Pnna BiNbO4(010) on C2/c BiO2(100) was studied in r²SCAN+rVV10, where its ideal work of separation equals 1.75 J/m², its minimum distance across the interface d_min equals 2.15 Å and its interface dipole equals -0.107 eV.
Within r²SCAN+rVV10, the interface between W(110) and Sn-terminated Ti₂SnC(0001) (211 MAX type) is found to have an ideal work of separation of 3.52 J/m², a work of adhesion (lesser of the work of separation and twice the metal surface energy) of 3.52 J/m², a Young–Dupré contact angle of 95.8 deg and an interfacial spacing d of 2.36 Å.
Fm-3m LiI(100) on R-3m KNdTe2(10-14) was studied in r²SCAN+rVV10, where its ideal work of separation equals 0.296 J/m², its minimum distance across the interface d_min equals 2.82 Å and its interface dipole equals -0.0480 eV.
rhombohedral Al₂O₃(0001)/V₂MoO₈(010) was studied in r²SCAN+rVV10, where its ideal work of separation equals 1.04 J/m², its minimum distance across the interface d_min equals 1.82 Å and its interface dipole equals -0.623 eV.
Within r²SCAN+rVV10, R-3m PdCoO2(0001) on P63/mmc Cd(0001), fit 2 is found to have an ideal work of separation of 3.29 J/m², a minimum distance across the interface d_min of 2.57 Å and a ΔΦ (PdCoO₂ relative to Cd) of 0.612 eV.
Within r²SCAN+rVV10, bilayer PdI2O6 is found to have a W_sep of 0.784 J/m², an interlayer sliding stiffness of 76.5 GPa/nm and a gap between the layers' outermost nuclei of 1.05 Å.
Fm-3m CaF2(110) on Pm-3m TlCl(110) was studied in r²SCAN+rVV10, where its ideal work of separation equals 0.801 J/m², its minimum distance across the interface d_min equals 2.75 Å and its interface dipole equals -0.907 eV.
Al(100)/PtO₂(110) was studied in r²SCAN+rVV10 (remark: this method failed a lab check: work of separation), where its ideal work of separation equals 4.12 J/m².
Cu₃Al(100)/PdGa(110) was studied in r²SCAN+rVV10, where its ideal work of separation equals 2.73 J/m², its minimum distance across the interface d_min equals 2.40 Å and its ΔΦ (Cu₃Al relative to PdGa) equals 0.358 eV.
Within r²SCAN+rVV10, ZrTe(101̄1)/AlN(101̄0) (remark: this method failed a lab check: work of separation) is found to have an ideal work of separation of 2.45 J/m².
Within r²SCAN+rVV10, MgCl₂(0001)/Ag₂GeS₃(100) is found to have an ideal work of separation of 0.193 J/m², a minimum distance across the interface d_min of 3.44 Å and an interface dipole of -0.114 eV.
Sm₂O₂Te(103)/CsF(110) was studied in r²SCAN+rVV10, where its ideal work of separation equals 0.630 J/m², its minimum distance across the interface d_min equals 2.31 Å and its interface dipole equals 2.96 eV.